Simulation summary

r2SCAN molecular dynamics gives the recoil ejection of Mo from the surface of clean Mo(110) surface after addition of 10.7 H/nm² (out-of-plane outward kick to Mo, recoil energy 8.651 eV, surface bonds 10 Mo-Mo and 3 Mo-H, 1.06 Å below the highest atom, 0.84 nm² cell, T 0 K, one MD run) a strongest attractive force pulling the molybdenum atom back towards the surface of 3.11 eV/Å, a height of the Mo atom above its initial position when the force peaks of 0.39 angstrom, a θ$_{exit}$ (from the surface normal, as the Mo comes clear) of 31 degrees, an E$_{kin}$,∥(Mo) on clearing the surface of 0.14 eV, a slab kinetic energy as the Mo atom clears the surface of 0.35 eV and a maximum atomic displacement in the slab as the Mo atom clears the surface of 0.44 angstrom.